Simulation summary

We ran r²SCAN on Zn_i in Ni7Pt3 (No. 25) (remark: with one Ni atom pushed out of its site) and found that its intercalation voltage for one added Zn atom is -1.12 V and its ΔV_rel(Zn_i) is 20.2 Å³.

We ran r²SCAN on Zn_i in ZrMoN (No. 129) (remark: with one N atom pushed out of its site) and found that its intercalation voltage for one added Zn atom is -3.12 V and its ΔV_rel(Zn_i) is 18.4 Å³.

We ran r²SCAN on Zn_i in Pt3Ge2 (No. 62) (remark: with one Pt atom pushed out of its site) and found that its intercalation voltage for one added Zn atom is -0.31 V and its ΔV_rel(Zn_i) is 15.0 Å³.

When Zn_i in Nb3B2 (No. 127) is calculated with r²SCAN (remark: with one B atom pushed out of its site), the intercalation voltage for one added Zn atom is -2.38 V and the ΔV_rel(Zn_i) is 18.7 Å³.

We ran r2SCAN+U on Zn_i in HoY3Fe4Ge8O28 (No. 1) (remark: 4f moments left out) and found that its intercalation voltage for one added Zn atom is -0.27 V, its ΔV_rel(Zn_i) is 27.9 Å³ and its M_tot(host cell + one Zn atom) − M_tot(host cell) is 2 μ_B.

When Zn_i in YAl3N4 (No. 8) is calculated with r²SCAN, the intercalation voltage for one added Zn atom is -2.01 V, the ΔV_rel(Zn_i) is 23.5 Å³ and the M_tot(host cell + one Zn atom) − M_tot(host cell) is 2 μ_B.

We ran r²SCAN on Zn_i in CuGa5O8 (No. 216) (remark: with one Cu atom pushed out of its site) and found that its intercalation voltage for one added Zn atom is -0.76 V and its ΔV_rel(Zn_i) is 19.6 Å³.

When Zn_i in Mn4Ni15Ga (No. 123) is calculated with r²SCAN (remark: with one Ni atom pushed out of its site), the intercalation voltage for one added Zn atom is -1.42 V and the ΔV_rel(Zn_i) is 21.6 Å³.